Mn2FeGe (F-43m) was studied in MACE-MPA-0 (machine-learned potential), where its isotropic Poisson ratio (VRH) equals 0.282, its speed of sound (longitudinal, polycrystalline) equals 5.264 km/s, its S-wave velocity of the polycrystalline material equals 2.903 km/s and its Debye temperature from elastic constants equals 422.6 K.